DFT results

wurtzite zinc monoxide [P6$_3$mc, No. 186], pair made of N replacing O and an O vacancy defect (NO–VO), charge -1, Cs symmetry, local vibrational mode: the 3rd highest of 3, mainly a stretch of Zn-N
functional: HSE06 at r2SCAN's lattice
remark: its lab check passed, but had no case like this; may lie within the host's longitudinal optical band
vibrational frequency in the harmonic approximation: 616 cm-1

W(CO)6 adsorbed on amorphous SiO2 with 4.1 Si-CH3 per nm², coverage 0.69 per nm², intact
functional: ωB97M-V//r2SCAN+rVV10
remark: not checked against measurements; one small patch, and a learned potential made the glass
adsorption energy (negative if bound): -0.60 eV

reaction SiOC(CH3)(CHC(CH3)(O))* → acac* + Si* on Si-terminated CoSi2(111), acac: acetylacetonate
functional: RPBE//rev-vdW-DF2
remark: not checked against measurements
ΔE of reaction with adsorbates at infinite separation: 0.41 eV

Ir(MeCp)(chd) adsorbed on Ir(111) precovered with 3.7 NH per nm², 1.61 nm² cell, chd: 1,3-cyclohexadiene
functional: r2SCAN+rVV10//rev-vdW-DF2
remark: the same calculation in rev-vdW-DF2 missed its lab check on clean surfaces; the search may have missed a lower arrangement of the layer; it binds differently on the clean surface
ΔΔE_ads vs. clean surface (positive = weaker binding): 0.39 eV

amorphous HfO$_2$ with 6.7 OH/nm², reaction O-H* + HfCl4 → O-HfCl3* + HCl at a full inhibitor layer of trimethoxy(propyl)silane (bound by Si(nPr)(OMe)3 + H* → SiC5H13O2* + CH4O; 2.5 per nm²), less one molecule per cell,, surface cell area 1.19 nm², p = 10 Pa
functional: transition-state theory on optB88-vdW//r2SCAN+rVV10
remark: not checked against measurements; one patch of a glass that a learned potential made; with estimated vibrations
log10(net TOF / s⁻¹) at 150 °C, without competing reactions: 3.7
log10(net TOF / s⁻¹) at 250 °C, without competing reactions: 4.1
log10(net TOF / s⁻¹) at 350 °C, without competing reactions: 4.1

aqueous oxidation of the Si-H bond of Si(OSiH3)(SiH3)2-H (a cluster model of silicon's native oxide) by peracetic acid, reactants plus 3 explicit H2O, etchant conc. 1 M, multistep oxidative route
functional: r2SCAN-D4/SMD//B3LYP-D4
remark: this method missed its lab check
Gibbs free energy barrier at 25 °C (largest rise from the reactants or any preceding minimum): 66.6 kJ mol⁻¹
lg(k/s⁻¹) per bond from Eyring theory at 25 °C and c(etchant) = 1 mol/L: 1.1

amorphous In-Zn-O with In:Zn = 2:1, O atom (bonded to 3 In and 1 Zn at 1.90 to 2.28 Å), defect-free, melt-quenched sample 2
functional: LAK on r2SCAN geometries
remark: such values missed their lab check; a learned potential made the glass
C_Q (e²qQ/h) of ¹⁷O: -0.83 MHz

aqueous [CrF2(OH)(H2O)3], octahedral, quartet
functional: B3LYP-D4/C-PCM with 12 explicit outer waters
⟨d(Cr–F)⟩: 1.917 Å
Cr–O(H) bond length (avg.): 1.939 Å
⟨r(Cr–OH2)⟩: 2.036 Å
total number of HBs donated to the outer solvating waters: 6
number of HOH···solute hydrogen bonds from the outer waters: 6

TiO$_2$/HfO$_2$ superlattice (rutile phase, (001) stacking), 1 and 1 cation planes in turn, stress-free, space group Cmm2, the ideal rutile cell's axes a ≤ b
functional: GGA-PBEsol
remark: not checked against measurements; its symmetry isn't settled
lattice parameter a: 4.706 Å
unit-cell edge length b: 4.706 Å
unit-cell edge length c: 3.125 Å
formula unit volume V$_{fu}$: 34.58 Å³
largest absolute difference between a cell angle and 90°: 1.3 degrees

clean Ru(0001) surface, reaction [C2H3O2]* + Ru(C6H6)(chd) → [C2H3O2]Ru(C6H6)* + chd (Ru(C6H6)(chd) = (benzene)(1,3-cyclohexadiene)ruthenium) at a full inhibitor layer of acetic acid (bound by AcOH → C2H3O2* + ½ H2; 7.6 per nm²), less one molecule per cell,, slab cell with a surface area of 1.57 nm²
functional: rev-vdW-DF2//r2SCAN+rVV10
remark: not checked against measurements; from a constrained structure, not a true saddle
ΔE‡ relative to the separated reactants: 2.55 eV
energy barrier with respect to the adsorbed state: 3.00 eV

copper substituted for tungsten at the (103)[010] symmetrical tilt grain boundary in C11b-structured WSi$_2$, solute coverage of one atom per 1.00 nm²
functional: r²SCAN
remark: not checked against measurements
Rice-Wang strengthening energy per solute atom (positive = strengthening, negative = embrittling), solute in its most stable site on either fracture surface: -2.38 eV
change in work of separation per unit area (solute at its most stable site on either fracture surface): -0.38 J m⁻²
free surface segregation energy E$_{seg}$ (bulk WSi$_2$ substitutional reference, solute in its lowest-energy site on either fracture surface, exothermic negative): -3.26 eV

4H-carborundum, pair made of interstitial C and N at an interstitial site (C$_{\mathrm{i}}$–N$_{\mathrm{i}}$), 4H polytype, charge 0, spin 1/2, about C1 symmetry, nucleus: C with 1 N at 1.43 Å, 1 C at 1.50 Å and 2 Si at 1.84 to 1.85 Å, 1.5 Å from the atom with the most spin
functional: r2SCAN on HSE06 geometries
remark: this charge is never the stable one
∫(ρ↑ − ρ↓) dV over the atom's Voronoi cell: 0.040 electrons

amorphous In-Ga-O with In:Ga = 3:1, O atom (bonded to 3 In and 1 Ga at 1.83 to 2.38 Å), defect-free, melt-quenched sample 2
functional: LAK on r2SCAN geometries
remark: such values missed their lab check; a learned potential made the glass
C_Q (e²qQ/h) of ¹⁷O: -2.40 MHz

Ti atom dissolved interstitially in amorphous Ta$_4$N, largest interstitial voids as initial sites, relaxed, arithmetic mean over sites
functional: r²SCAN
remark: not checked against measurements; a learned potential made the glass
E$_{sol}$ (ref. bulk Ti): -0.27 eV

wurtzite AlN containing 8.33 at.% antimony relative to total cations, relaxed lattice parameters and positions (zero stress), one Al$_{44}$Sb$_4$N$_{48}$ SQS, no configurational averaging
functional: GGA-PBEsol
κ$_⊥$ (static, perpendicular to c, fixed strain): 11.04
c-axis static dielectric constant, strain-clamped: 13.56

gaseous AlMe2(OiPr)
functional: PBE0-D3(BJ)
interatomic distance between the central aluminum atom and the carbon atom of the ligand: 1.944 Å
interatomic distance between the central aluminum atom and the oxygen atom of the ligand: 1.697 Å
IAO partial charge of the central Al atom: 1.26 e
Bader partial charge on the Al centre: 2.36 e

amorphous InGaZnO$_4$ cooled from the melt at 270 K/ps, O atom (bonded to 2 In and 1 Zn; to 3 In and 1 Zn without the defect; 2.72 Å from the defect) at interstitial H (charge -1; as a hydroxyl; nearest metals Zn at 2.5 Å, In at 2.5 Å, In at 2.7 Å, Zn at 2.7 Å and Zn at 2.8 Å)
functional: LAK on r2SCAN geometries
remark: such values missed their lab check; a learned potential made the glass; the structure isn't a minimum in HSE06; it may ionize in a larger cell; metals trap two of the electrons, and in HSE06 such forms are almost never as stable as charge +1; includes a lasting rearrangement of the glass; the sign means little, as η is near 1
C_Q (e²qQ/h) of ¹⁷O: 2.55 MHz

dissociation of adsorbed C$_2$H$_6$ into 2 adsorbed CH$_3$ on the Si/Ti-terminated Ti$_5$Si$_3$(0001) surface
functional: RPBE//rev-vdW-DF2
remark: its magnetic state may differ from rev-vdW-DF2's; the program warned about an electronic state
TS energy vs. gas-phase reactant: 2.04 eV

dissociative electron ionisation of an isolated ReO$_2$H molecule into Re(O)H⁺, atomic oxygen and 2 outgoing electrons
functional: B2GP-PLYP-D3(BJ)//ωB97X-D3(BJ)
remark: not checked against measurements; a ground state's spin is unsure
0 K thermochemical threshold energy: 15.32 eV

gas-phase dissociative ionization e⁻ + TiMeF2 → TiMeF⁺ + F + 2 e⁻
functional: B2GP-PLYP-D3(BJ)//ωB97X-D3(BJ)
remark: not checked against measurements
0 K thermochemical threshold energy: 13.69 eV

gaseous P(NH2)3⁺, doublet, cation of: triaminophosphine
functional: ωB97X-D3(BJ)
central atom–ligand distance d(P–N): 1.633 Å
θ(N–P–N): 109 degrees

clean W(110) surface, Si atom (bonded to O and 3 C) of intact adsorbed SiMe3(OMe), adsorbed at a surface density of 0.88 × 10¹⁴ per cm²
functional: r2SCAN ΔSCF on r2SCAN+rVV10 geometries
remark: not checked against measurements; the hole is probably overscreened in this small cell
core-level Si 2p3/2 binding-energy shift (relative to Si bonded to O and 3 C in gaseous SiMe3(OMe), after adding the adsorbate-free surface's work function): 0.24 eV
final-state (screening) part of the Si 2p3/2 shift (relative to Si bonded to O and 3 C in gaseous SiMe3(OMe), after adding the adsorbate-free surface's work function): -1.76 eV

amorphous In-Zn-O with In:Zn = 1:1, In atom (bonded to 5 O and 1 H; to 6 O without the defect; 1.86 Å from the defect) at an O vacancy holding two H (charge 0; as two H on metals; the missing O was bonded to 3 In and 1 Zn; nearest metals Zn at 1.9 Å, In at 2.1 Å, In at 2.2 Å, In at 2.7 Å and Zn at 3.2 Å)
functional: r²SCAN
remark: such values missed their lab check, which had only other elements; a learned potential made the glass
¹¹⁵In quadrupolar coupling constant C_Q: 210 MHz
asymmetry parameter of the nuclear quadrupole interaction: 0.85

gaseous NiO(OH)⁺, quintet, cation of: hydroxooxonickel
functional: PBE0-D3(BJ)//ωB97X-D3(BJ)
remark: the singlet is spin-contaminated, so the true gap may differ much; a ground state's spin is unsure
E(singlet) − E(quintet): 0.07 eV